Simulation summary

Formula, Space group, Case, Theory, Remark, Result
tetragonal S3W, P4/nmm, -, DFT-PBEsol, doubtful: it relaxed to a cell whose proportions differ from the given one's by over 8%, volume 29 Å³/atom
cubic Fe2InTm, Fm-3m, -, PET-OMat-S (machine-learned potential), -, shear modulus (Hill average) 27.66 GPa; Young's modulus (Hill average) 70.90 GPa; elastic constant C11 65.31 GPa; elastic constant C12 48.53 GPa; elastic constant C44 57.88 GPa; Poisson's ratio (Hill average) 0.282
B2 MnPt, -, under an applied pressure of 10 GPa, PET-OMat-S (machine-learned potential), without LO-TO splitting, highest zone-center phonon 225 cm-1
orthorhombic Al2N4ScY, Pmm2, uniaxial strain ∥ [100]: -4.5%, DFT-PBE, -, calculated smallest direct gap 0.774 eV
hexagonal GeIn2O6Zn, P-6m2, -, DFT-PBE, -, volume 13 Å³/atom
Sb4S3Se3, P2/m, -, PET-OMAD-S+D3(BJ) (machine-learned potential), without LO-TO splitting, highest zone-center phonon 270 cm-1
cubic BaBiInSe6Sr, F-43m, -, DFT-PBE, -, formation energy -0.7 eV/atom
monoclinic SSeSn4Te6, Pm, constrained to the Mo4SSeTe6 lattice, DFT-HSE06, "doubtful: the cells may differ in a second way, such as a distortion that only some of them made, so their differences needn't come from the stated change", calculated band gap 0.0 eV